Compound & Symmetry & Case & Functional & Average volume per atom [A^3/atom] \\
\hline
Cu$_{6}$GaSn & Pmm2 & +0.8% biaxial strain parallel to (001) & DFT-PBEsol & 13.1 \\